| crystal | space group | method | result |
|---|---|---|---|
| SrHfN2 | P4/nmm | HSE | calculated E_g (direct) 2.60 eV; calculated E_g (with SOC) 2.52 eV |
| Ca₂BN₂(N₃) | R3̄m | r²SCAN | low-frequency dielectric constant 8 |